Calculations on a neutral As vacancy in La8As3P3N (space group R-3m) (30-atom cell, from the pure elements) with DFT-r2SCAN yield a formation energy of 3.63 eV.
With BLYP, we obtain for the Li$_\text{i}^{0}$ defect in Ba$_{3}$Hf$_{2}$MnO$_{9}$ (space group #164) (30-atom supercell, elemental reference states) (remark: doubtful: it includes the strain energy of another functional's geometry) a formation energy of 1.17 eV.
Calculations on the In$_\text{i}^{0}$ defect in In$_{4}$Al$_{4}$As$_{3}$Sb$_{5}$ (space group #8) (32-atom supercell, elemental reference states) with DFT-PBEsol yield a formation energy of 2.35 eV.
Calculations on the N$_\text{i}^{0}$ defect in Nb$_{2}$V$_{2}$CN$_{3}$ (space group #156) (32-atom supercell, elemental reference states) with DFT-HSE06 (remark: doubtful: it includes the strain energy of another functional's geometry) yield a formation energy of 3.77 eV.
Calculations on the Se$_\text{i}^{0}$ defect in KScSe$_{2}$ (space group #166) (28-atom supercell, elemental reference states) with PET-MAD-S 1.6 (machine-learned potential) yield a formation energy of 1.96 eV.
Calculations on a neutral In vacancy (site 1 of 3) in In3Ga5P6As2 (space group R3m) (48-atom cell, from the pure elements) with MS-PBEl (remark: doubtful: it includes the strain energy of another functional's geometry) yield a formation energy of 3.27 eV.
Calculations on a neutral Th interstitial in Ba2ThCu2Se5 (space group C2/m) (30-atom cell, from the pure elements) with r2SCAN+D3(BJ) yield a formation energy of 3.77 eV.
With rMS-RPBEl, we obtain for the V$_\text{Y}^{0}$ defect in YZrMo$_{4}$ (space group #216) (24-atom supercell, elemental reference states) a formation energy of 4.93 eV.
With DFT-PBEsol, we obtain for the Al$_\text{Ga}^{0}$ defect (site 1 of 5) in InGa$_{5}$Al$_{2}$P$_{8}$ (space group #6) (32-atom supercell, elemental reference states) a formation energy of -0.35 eV.
With DFT (LDA), we obtain for the V$_\text{Zr}^{0}$ defect (13-fold site) in Zr$_{6}$AuSn$_{2}$ (space group #157) (27-atom supercell, elemental reference states) (remark: doubtful: it includes the strain energy of another functional's geometry) a formation energy of 3.23 eV.
With DFT-PBEsol, we obtain for the C$_\text{i}^{0}$ defect in WPtAl (space group #119) (24-atom supercell, elemental reference states) a formation energy of 1.19 eV.
Calculations on the O$_\text{i}^{0}$ defect in InSbCl$_{6}$ (space group #149) (24-atom supercell, elemental reference states) with MS0 (remark: doubtful: it includes the strain energy of another functional's geometry) yield a formation energy of 0.34 eV.
Calculations on a neutral Rh vacancy (10-fold site) in La3Rh9B2Ge (space group P-3m1) (30-atom cell, from the pure elements) with DFT-PBEsol yield a formation energy of 0.18 eV.
With DFT-PBEsol, we obtain for a neutral Ba vacancy (site 2 of 2) in Ba3MgFe2O9 (space group P-3m1) (30-atom cell, from the pure elements) a formation energy of 9.02 eV.
With r2SCAN+rVV10, we obtain for a neutral Ga interstitial in Ga2SSe2 (space group I41md) (50-atom cell, from the pure elements) a formation energy of 1.84 eV.
Calculations on a neutral Al-on-Ga antisite (site 6 of 7) in Ga7AlN6P2 (space group Cm) (32-atom cell, from the pure elements) with DFT-r2SCAN yield a formation energy of -1.19 eV.
Calculations on the V$_\text{Te}^{0}$ defect (site 2 of 3) in MgZn$_{5}$S$_{3}$Te$_{3}$ (space group #156) (36-atom supercell, elemental reference states) with MACE-MPA-0 (machine-learned potential) yield a formation energy of 3.06 eV.
Calculations on a neutral Al-on-Sb antisite (site 5 of 7) in In2Ga3Al2Sb7 (space group Imm2) (28-atom cell, from the pure elements) with DFT-r2SCAN (remark: doubtful) yield a formation energy of 1.75 eV.
Calculations on the V$_\text{B}^{0}$ defect in BaRu$_{2}$BP (space group #107) (25-atom supercell, elemental reference states) with r2SCAN+SOC (remark: doubtful: it includes the strain energy of another functional's geometry) yield a formation energy of 3.10 eV.
Calculations on a neutral Br vacancy in BaO6Br2 (space group C2/c) (36-atom cell, from the pure elements) with DFT-r2SCAN yield a formation energy of 1.20 eV.
With DFT-r2SCAN, we obtain for the V$_\text{As}^{0}$ defect in CaAsN (space group #11) (48-atom supercell, elemental reference states) a formation energy of 3.09 eV.
With DFT-PBEsol, we obtain for the Zn$_\text{Cr}^{0}$ defect in ScZnCrO$_{4}$ (space group #74) (28-atom supercell, elemental reference states) a formation energy of 1.80 eV.
With DFT-PBEsol, we obtain for the V$_\text{Pt}^{0}$ defect (next to 4 In and 8 Pt) in WPt$_{6}$In (space group #123) (32-atom supercell, elemental reference states) a formation energy of 0.82 eV.
Calculations on the Nb$_\text{Mo}^{0}$ defect (next to 8 Mo) in NbMo$_{8}$ (space group #139) (Nb-rich limit, 27-atom supercell) with DFT-r2SCAN yield a formation energy of -0.36 eV.
Calculations on the In$_\text{i}^{0}$ defect in TlIn$_{4}$I$_{5}$ (space group #71) (30-atom supercell, elemental reference states) with DFT-r2SCAN (remark: doubtful: the cells may differ in a second way, such as a distortion that only some of them made, so their differences needn't come from the stated change) yield a formation energy of 1.14 eV.
Calculations on the V$_\text{Ru}^{0}$ defect in Ru$_{2}$PtAl$_{3}$ (space group #65) (24-atom supercell, elemental reference states) with vdW-DF2 (remark: doubtful: it includes the strain energy of another functional's geometry) yield a formation energy of 1.30 eV.
Calculations on the Sb$_\text{i}^{0}$ defect in K$_{2}$Pb$_{2}$AsSb (space group #156) (24-atom supercell, elemental reference states) with DFT-r2SCAN yield a formation energy of 1.91 eV.
With SevenNet-0 (machine-learned potential), we obtain for a neutral Sb-on-Al antisite (next to 1 As and 3 P) in Al4PAsSb2 (space group R3m) (32-atom cell, from the pure elements) a formation energy of 1.42 eV.
Calculations on a neutral Ga vacancy (site 2 of 3) in MgY4Ga3 (space group P4/mmm) (32-atom cell, from the pure elements) with DFT-r2SCAN yield a formation energy of 2.57 eV.
Calculations on the Ca$_\text{Mg}^{0}$ defect (4-fold site) in CaMg$_{2}$AsSb (space group #156) (45-atom supercell, elemental reference states) with SevenNet-0 (machine-learned potential) yield a formation energy of -0.33 eV.
Calculations on the V$_\text{B}^{0}$ defect in HgB$_{2}$SnO$_{6}$ (space group #148) (40-atom supercell, elemental reference states) with DFT (LDA) (remark: doubtful: it includes the strain energy of another functional's geometry) yield a formation energy of 10.80 eV.
With r2SCAN+D3(BJ)-ATM, we obtain for the V$_\text{Te}^{0}$ defect (site 2 of 2) in Cd$_{7}$HgS$_{6}$Te$_{2}$ (space group #156) (48-atom supercell, elemental reference states) a formation energy of 1.63 eV.